Nb2HfH4 (I41/a) was studied in DFT (r2SCAN), where its density equals 9.10 g/cm³, its energy above competing phases equals 63 meV/atom, its cohesive energy equals 4.41 eV/atom and its states at Fermi level equals 0.38 per eV per atom. Au3AsTe4 (Pmn21) was studied in r2SCAN+rVV10, where its density equals 8.19 g/cm³, its energy above competing phases equals 164 meV/atom, its cohesive energy equals 2.97 eV/atom and its states at Fermi level equals 0.32 per eV per atom. Within DFT (r2SCAN), Fe6GeB2 (Immm) is found to have a density of 7.63 g/cm³, an energy above competing phases of 90 meV/atom, a cohesive energy of 5.01 eV/atom and a states at Fermi level of 0.56 per eV per atom. Co3Al2Si (P4/mmm) was studied in DFT (PBEsol), where its density equals 6.53 g/cm³, its energy above competing phases equals 25 meV/atom and its states at Fermi level equals 0.48 per eV per atom. Within DFT (r2SCAN), Fe7Al (I4/mmm) is found to have a density of 7.31 g/cm³, an energy above competing phases of 5 meV/atom, a cohesive energy of 4.63 eV/atom and a states at Fermi level of 0.45 per eV per atom. NiAs-type titanium monoselenide (P63/mmc) was studied in DFT (r2SCAN), where its density equals 5.83 g/cm³, its cohesive energy equals 4.85 eV/atom and its states at Fermi level equals 0.564 per eV per atom. Within DFT (r2SCAN), Sn2NiLa3 (Pnma) is found to have a density of 6.59 g/cm³, an energy above competing phases of 24 meV/atom, a cohesive energy of 4.59 eV/atom and a states at Fermi level of 0.37 per eV per atom. Within DFT (r2SCAN), In2MgGe2 (P-3m1) is found to have a density of 5.67 g/cm³, an energy above competing phases of 113 meV/atom, a cohesive energy of 2.85 eV/atom and a states at Fermi level of 0.25 per eV per atom. Within DFT (r2SCAN), ThFe4B (P6/mmm) is found to have a density of 9.34 g/cm³, an energy above competing phases of 30 meV/atom, a cohesive energy of 5.25 eV/atom and a states at Fermi level of 0.47 per eV per atom. Experimentally, Li(NH3)BH4 (Pnma) has a density of 0.673 g/cm³ (powder). Li(NH3)BH4 (Pnma) was studied in r2SCAN+rVV10, where its density equals 0.74 g/cm³, its energy above competing phases equals -14 meV/atom and its cohesive energy equals 3.30 eV/atom. Within DFT (r2SCAN), Ti5O2 (C2/c) is found to have a density of 4.98 g/cm³, an energy above competing phases of 15 meV/atom, a cohesive energy of 5.87 eV/atom and a states at Fermi level of 0.39 per eV per atom. ZnCo2O5 (C2/m) was studied in DFT (PBEsol), where its density equals 5.82 g/cm³ and its energy above competing phases equals 124 meV/atom. SrGeSe2 (Cc) was studied in r2SCAN+rVV10, where its density equals 4.61 g/cm³, its energy above competing phases equals 58 meV/atom and its cohesive energy equals 4.13 eV/atom. layered MoLiO2 (R-3m) was studied in r2SCAN+rVV10, where its density equals 6.36 g/cm³, its energy above competing phases equals 98 meV/atom, its cohesive energy equals 5.38 eV/atom and its states at Fermi level equals 0.23 per eV per atom. Measurements on PbSe (Fm-3m) find a density of 8.15 g/cm³ (cubic). rocksalt lead selenide (Fm-3m) was studied in rev-vdW-DF2, where its density equals 8.11 g/cm³ and its energy above competing phases equals -310 meV/atom. Au3Rb3Sb2 (R-3m) was studied in r2SCAN+rVV10, where its density equals 7.02 g/cm³, its energy above competing phases equals -35 meV/atom and its cohesive energy equals 2.95 eV/atom.